{"formula": "γ-Ba₄Ta₂O₉", "sg": "P6₃/m", "case": "sodium-for-barium substitution (NaBa) (site 2 of 3), 1 in every 8 substituted", "xc": "MS0", "remark": "doubtful: it includes the strain energy of another functional's geometry", "energy of substitution [eV]": 3.85}